Calculated properties

SrCaGa4O8 (Imm2), neutral Ca interstitial, 28-atom cell, from the pure elements | r2SCAN | formation enthalpy -0.76 eV
SrZnO<sub>2</sub> (P3<sub>1</sub>21, #152), neutral vacancy on the Sr sublattice (VSr), 36-atom cell, from the pure elements | r2SCAN | formation enthalpy 8.12 eV
LiZrNiIn (F-43m, #216), neutral vacancy on the Zr sublattice (VZr), 32-atom cell, from the pure elements | r2SCAN+rVV10 | formation enthalpy 2.12 eV
GaAlPSb (P3m1, #156), neutral vacancy on the P sublattice (VP) (site 2 of 3), 48-atom cell, from the pure elements | r2SCAN (remark: doubtful) | formation enthalpy 2.84 eV
Mo<sub>12</sub>PtSi<sub>3</sub> (Pmmm, #47), neutral vacancy on the Mo sublattice (VMo) (site 4 of 5), 32-atom cell, from the pure elements | SOGGA11 (remark: doubtful: it includes the strain energy of another functional's geometry) | formation enthalpy 2.08 eV
ScPd<sub>14</sub>Ag (P4/mmm, #123), neutral vacancy on the Pd sublattice (VPd) (site 5 of 5), 32-atom cell, from the pure elements | r2SCAN+D3(BJ) | formation enthalpy 1.51 eV
YSc<sub>3</sub>Cu<sub>4</sub> (P4/mmm, #123), neutral vacancy on the Sc sublattice (VSc) (site 2 of 3), 32-atom cell, from the pure elements | PBEsol | formation enthalpy 1.95 eV
ZrTi<sub>3</sub>NbN<sub>5</sub> (R3m, #160), neutral Nb-on-Zr antisite defect (NbZr), 40-atom cell, from the pure elements | r2SCAN (remark: doubtful: the cells may differ in a second way, such as a distortion that only some of them made, so their differences needn't come from the stated change) | formation enthalpy 1.14 eV
Ba<sub>2</sub>PdAu<sub>6</sub>Si (R-3m, #166), neutral native Ba interstitial (Ba<sub>i</sub>), 30-atom cell, from the pure elements | r2SCAN | formation enthalpy 0.28 eV
Sb<sub>2</sub>S<sub>2</sub>Se (C2/m, #12), neutral vacancy on the S sublattice (VS) (2-fold site), 30-atom cell, from the pure elements | HSE06+D3(BJ) (remark: doubtful: it includes the strain energy of another functional's geometry) | formation enthalpy 2.00 eV
W<sub>2</sub>ReO<sub>9</sub> (Cmmm, #65), neutral vacancy on the O sublattice (VO) (site 2 of 4), 24-atom cell, from the pure elements | PBEsol | formation enthalpy 4.36 eV
Fe<sub>6</sub>Al<sub>2</sub>B (P-62m, #189), neutral vacancy on the Fe sublattice (VFe) (14-fold site), 27-atom cell, from the pure elements | PET-OMat-S (machine-learned potential) | formation enthalpy 2.05 eV
Sr<sub>2</sub>Pd<sub>5</sub>P<sub>2</sub> (P4/mmm, #123), neutral vacancy on the Sr sublattice (VSr) (12-fold site), 36-atom cell, from the pure elements | r2SCAN+D3(BJ)-ATM | formation enthalpy 3.35 eV
YScInN<sub>3</sub> (Imm2, #44), neutral vacancy on the In sublattice (VIn), 30-atom cell, from the pure elements | MACE-MPA-0 (machine-learned potential) | formation enthalpy 2.86 eV
Mg2IrCu3 (R-3m), neutral Cu vacancy, 24-atom cell, from the pure elements | MACE-MPA-0 (machine-learned potential) | formation enthalpy 1.06 eV
In<sub>4</sub>GaAl<sub>2</sub>As<sub>7</sub> (R3m, #160), neutral vacancy on the Al sublattice (VAl) (site 2 of 2), 42-atom cell, from the pure elements | r2SCAN (remark: doubtful) | formation enthalpy 3.84 eV
Ba9SrCa2 (P4/mmm), neutral O interstitial, 24-atom cell, from the pure elements | PBEsol (remark: doubtful: two programs disagree under PBEsol) | formation enthalpy -5.08 eV
Zr6NO2 (Pnnm), neutral N interstitial, 36-atom cell, from the pure elements | HSE06 (remark: doubtful: it includes the strain energy of another functional's geometry) | formation enthalpy -3.02 eV
Pb7Se6Te (P-1), neutral Pb vacancy (site 4 of 4), 28-atom cell, from the pure elements | HSE06 (remark: doubtful: it includes the strain energy of another functional's geometry) | formation enthalpy 2.48 eV
SnSi<sub>5</sub>C<sub>6</sub> (P-4m2, #115), neutral vacancy on the C sublattice (VC) (site 2 of 3), 48-atom cell, from the pure elements | PET-OMat-S (machine-learned potential) | formation enthalpy 3.42 eV
YPdAs (P4/nmm), neutral N interstitial, 24-atom cell, from the pure elements | r2SCAN | formation enthalpy 0.83 eV
SbGaTe3 (P-1), neutral Sb-on-Te antisite (site 2 of 3), 30-atom cell, from the pure elements | LDA (remark: doubtful: it includes the strain energy of another functional's geometry) | formation enthalpy 0.82 eV
CdZn3S3Te (Cm), neutral Cd interstitial, 32-atom cell, from the pure elements | HSE06 (remark: doubtful: it includes the strain energy of another functional's geometry) | formation enthalpy 2.90 eV
MgHfRh₄Zn₂ intermetallic (P4/mmm, tetragonal), neutral Hf antisite on the Rh site (Hf_Rh), 32-atom cell, from the pure elements | PBEsol | formation enthalpy 1.49 eV